Task: estimate the optB86b-vdW result for single-layer GaS on top of polar single-layer α-In2Se3 (2×2 on √3×√3 cells, rotated by 30°, the polar layer strained to fit, the polar layer's dipole away from GaS, which lies on its sixfold side) (remark: not checked against measurements).
Answer: valence band maximum of GaS relative to the vacuum level below the polar layer -5.261 eV